Computed values

Q: What does HSE06 give for O-vacancy defect in an a-Ga-Zn-O film composition of Ga:Zn = 5:1 (atomic) (mean across 20 O positions with 3-fold coordination by Ga) (remark: a learned potential made the glass; not checked against measurements; the RPA puts such levels lower in energy)?
A: The (0/2+) defect level below the bottom of the conduction band is 0.45 eV and the (+2/0) charge transition level below the conduction band minimum, after any downhill hop in each charge state is 0.42 eV.

Task: estimate the LAK on r2SCAN geometries result for a Zn atom (bonded to 5 O; to 4 O without the defect; 2.61 Å from the defect) at an O vacancy holding two H (charge +2; as one H on metal and a hydroxyl; the missing O was bonded to 2 In, 1 Ga and 1 Zn; nearest metals Ga at 2.0 Å, In at 2.2 Å, Zn at 2.5 Å, In at 2.5 Å and Zn at 3.2 Å) in non-crystalline InGaZnO4 (remark: such values missed their lab check; a learned potential made the glass; the sign means little, as η is near 1).
Answer: electric quadrupole interaction constant C_Q(⁶⁷Zn) 14.0 MHz